First-principles data

1. orthorhombic Br4CrCs2 (Cmce, no. 64): r²SCAN+U+rVV10 (remark: the magnetic order is undecided) total magnetic moment per atom 0.57 μ_B/atom
2. Yb2NiCu (Amm2): r2SCAN meta-GGA total magnetic moment per atom 0.00 μ_B/atom
3. La3TiSb5 (P63/mcm): r2SCAN meta-GGA total magnetic moment per atom 0.00 μ_B/atom
4. monoclinic Bi2Br4O2Pt (C2/m, no. 12): r²SCAN+rVV10 total magnetic moment per atom 0.00 μ_B/atom